Task: estimate the GGA-PBEsol result for Al1 Ga3 S2 Se4 [P1, no. 1] (remark: doubtful: it relaxed to a cell whose proportions differ from the given one's by over 8%).
Answer: enthalpy of formation -0.66 eV/atom

Task: estimate the PET-OMat-S (machine-learned potential) result for Mo1 N2 W2 Zr1 [P4mm, no. 99].
Answer: enthalpy of formation -0.15 eV/atom

Task: estimate the GGA-PBEsol result for Ga1 In5 P2 Sb4 [Cm, no. 8].
Answer: enthalpy of formation -0.09 eV/atom

Task: estimate the r2SCAN+rVV10 result for Ba4 Cu1 Pd1 Zn2 [P-6m2, no. 187].
Answer: enthalpy of formation -0.26 eV/atom

Q: What does HSE give for Br5 Ni1 Rb2 [I4mm, no. 107]?
A: The enthalpy of formation is -1.29 eV/atom.

Q: What does GGA-PBEsol give for Ir4 Sb4 Sc1 Ta2 Y1 [Pm, no. 6]?
A: The enthalpy of formation is -0.76 eV/atom.

Task: estimate the LDA result for Mo1 O8 W1 Zr1 [Cc, no. 9] (remark: doubtful: it includes the strain energy of another functional's geometry).
Answer: enthalpy of formation -2.78 eV/atom

Task: estimate the MACE-MPA-0 (machine-learned potential) result for Cd5 S4 Se1 [R-3m, no. 166].
Answer: enthalpy of formation -0.50 eV/atom

Task: estimate the r²SCAN result for Ge3 S1 Sn2 Te4 [Cm, no. 8].
Answer: enthalpy of formation -0.13 eV/atom

Q: What does GGA-PBEsol give for Cd1 S2 Te3 Zn4 [R3m, no. 160]?
A: The enthalpy of formation is -0.50 eV/atom.

Task: estimate the r2SCAN+SOC result for Au4 Cu4 Ge1 [I4/mmm, no. 139] (remark: doubtful: it includes the strain energy of another functional's geometry).
Answer: enthalpy of formation 0.05 eV/atom

Q: What does r2SCAN+rVV10 give for a two-dimensional structure of Mo1 Se8 Ti1 Zr2 [C2/m, no. 12] (1L)?
A: The enthalpy of formation is -1.09 eV/atom.

Q: What does r²SCAN give for F14 In2 Lu3 Sc1 [Imm2, no. 44]?
A: The enthalpy of formation is -3.83 eV/atom.

Q: What does LDA give for Ga2 In3 P2 Sb3 [R3m, no. 160] (remark: doubtful: it includes the strain energy of another functional's geometry)?
A: The enthalpy of formation is -0.08 eV/atom.

Task: estimate the BEEF-vdW result for Al1 La1 Pt1 Si2 [I4mm, no. 107] (remark: doubtful: it includes the strain energy of another functional's geometry).
Answer: enthalpy of formation -0.79 eV/atom

Task: estimate the rVV10 result for Br5 I1 Mg2 Mn1 [Cm, no. 8].
Answer: enthalpy of formation -1.46 eV/atom

Task: estimate the PET-OMat-S (machine-learned potential) result for Ca1 Ni4 Sn6 [I-42m, no. 121].
Answer: enthalpy of formation -0.28 eV/atom

Q: What does HSE give for Ru3RhPt2 [P3m1] (remark: doubtful: it includes the strain energy of another functional's geometry)?
A: The enthalpy of formation is 0.00 eV/atom.

Q: What does r2SCAN+D3(BJ) give for a sheet of Sb6Se4Te5 [C2/m] (1 layer)?
A: The enthalpy of formation is -0.13 eV/atom.

Q: What does r2SCAN+D3(BJ)-ATM give for Ag2 Ge1 S4 Sb1 [Pmn21, no. 31]?
A: The enthalpy of formation is -0.24 eV/atom.

Q: What does SOGGA give for Cs1 I3 K1 Na1 [C2/m, no. 12] (remark: doubtful: it includes the strain energy of another functional's geometry)?
A: The enthalpy of formation is -1.51 eV/atom.

Task: estimate the LDA result for In1 Sn2 Te3 [P-3m1, no. 164] (remark: doubtful: it includes the strain energy of another functional's geometry).
Answer: enthalpy of formation -0.24 eV/atom

Task: estimate the HSE result for Nb2 Ru3 Ta10 [Cm, no. 8] (remark: doubtful: it includes the strain energy of another functional's geometry).
Answer: enthalpy of formation -0.30 eV/atom

Q: What does MS-B86bl give for Cr5 V3 [P4/mmm, no. 123] (remark: doubtful: it includes the strain energy of another functional's geometry)?
A: The enthalpy of formation is -0.01 eV/atom.

Task: estimate the r2SCAN+rVV10 result for C2 Mn2 Sc1 [Fddd, no. 70].
Answer: enthalpy of formation -0.32 eV/atom

Task: estimate the PET-OMat-S (machine-learned potential) result for Ag1 Se2 Y1 [P-421m, no. 113].
Answer: enthalpy of formation -1.24 eV/atom

Q: What does PET-OMAD-S (machine-learned potential) give for Ba5 Ca1 [Amm2, no. 38]?
A: The enthalpy of formation is 0.01 eV/atom.

Task: estimate the optB88-vdW result for RbAuO [I4/mmm].
Answer: enthalpy of formation -1.04 eV/atom

Q: What does mBEEF give for La2AgCu [P4/mmm] (remark: doubtful: it includes the strain energy of another functional's geometry)?
A: The enthalpy of formation is -0.26 eV/atom.

Task: estimate the GGA-PBEsol result for Bi1 Cu6 Sb1 Se8 [Amm2, no. 38].
Answer: enthalpy of formation -0.12 eV/atom

Q: What does optPBE-vdW give for Ga4 P3 Sb1 [I-42m, no. 121] (remark: doubtful: it includes the strain energy of another functional's geometry)?
A: The enthalpy of formation is -0.31 eV/atom.

Q: What does GGA-PBEsol give for Mg1 Mn2 Se6 Zn3 [P-62m, no. 189]?
A: The enthalpy of formation is -0.49 eV/atom.